DFT results

Compound & Symmetry & Method & Remark & Result \\
\hline
BaTm2ZnO5 & Pnma & r²SCAN shifted to the HSE06 gap & 4f levels left out & absorption threshold for vertical transitions at α = 1 μm⁻¹ 5.42 eV; calculated E_onset − E_g 0.69 eV; absorption threshold for vertical transitions at α = 10 μm⁻¹ 6.09 eV; optical absorption coefficient for vertical transitions at a wavelength of 589 nm 0.00 per μm; ideal PCE at 0.5 μm absorber thickness (direct transitions only) 0.0 % \\
KCoScF6 & P312 & r²SCAN+U & - & magnetic moment 0.33 Bohr magnetons per atom \\
Cu3In3Ta2S8 & C2 & DFT (r2SCAN) & - & electric field gradient (EFG) V_zz at tantalum nuclei -12.2 ×10²¹ V/m²; asymmetry parameter η of the Ta EFG tensor 0.41; Ta NQCC (absolute value) 935 MHz; highest-frequency Ta NQR line 197 MHz \\
Ga2ZrI6 & R-3 & hybrid DFT (HSE06) & - & calculated minimum direct band gap 1.70 eV; calculated band gap with SOC 1.64 eV; calculated direct gap E_g,dir with spin-orbit coupling included 1.67 eV \\
InAl4Se7 & Pmn21 & r²SCAN+rVV10 & - & electric field gradient (EFG) V_zz at indium nuclei 1.95 ×10²¹ V/m²; asymmetry parameter η of the In EFG tensor 0.07; In NQCC (absolute value) 36.4 MHz; highest-frequency In NQR line 6.06 MHz \\
Pd4AgBi & C2/m & DFT (r2SCAN) & - & C46 0.0 GPa \\
Sc3RuSi3 & Pnma & DFT (r2SCAN) & - & electric field gradient (EFG) V_zz at ruthenium nuclei -1.78 ×10²¹ V/m²; asymmetry parameter η of the Ru EFG tensor 0.37; Ru NQCC (absolute value) 19.8 MHz; highest-frequency Ru NQR line 5.80 MHz \\
RbNaPuBr6 & P-31c & r²SCAN+rVV10 & - & formation energy from the elements -1.73 eV per atom \\
Cs3Fe2Br8 & C2/m & r²SCAN+U+rVV10 & - & closest Fe–Br contact distance 2.39 angstrom; closest Cs–Br contact distance 3.50 angstrom \\
HgSe & P63/m & r²SCAN+rVV10 & - & imaginary dielectric function ε_2 (interband only) at 0.5 eV 2.4; imaginary dielectric function ε_2 (interband only) at 0.75 eV 1.9; imaginary dielectric function ε_2 (interband only) at 1 eV 1.9; imaginary dielectric function ε_2 (interband only) at 1.25 eV 2.3; imaginary dielectric function ε_2 (interband only) at 1.5 eV 2.5; imaginary dielectric function ε_2 (interband only) at 2 eV 3.5 \\
Ca2GaBiSb & Pmmn & hybrid DFT (HSE06) & - & calculated VBM–CBM gap 0.00 eV \\
Sr2CuO2Se & P4/mmm & hybrid DFT (HSE06) & - & calculated minimum direct band gap 1.85 eV \\
PtAu2Sn4 & C2/m & DFT (r2SCAN) & - & optical dielectric constant (real part, 633 nm) -11; dielectric loss factor ε″ at 633 nm wavelength 26 \\
SrCr2P2 & I4/mmm & DFT (r2SCAN) & - & Cr NQCC (absolute value) 10.7 MHz; highest-frequency Cr NQR line 5.33 MHz; electric field gradient (EFG) V_zz at phosphorus nuclei 2.36 ×10²¹ V/m²; asymmetry parameter η of the P EFG tensor 0.00 \\
La8Ag & I4/mmm & DFT (r2SCAN) & - & closest La–Ag contact distance 3.38 angstrom; minimum La–La interatomic distance 3.53 angstrom \\
PdCrSnO6 & P42nm & DFT (r2SCAN) & - & basal-plane hole effective mass 8.4 mₑ; hole effective mass along [001] 22 mₑ \\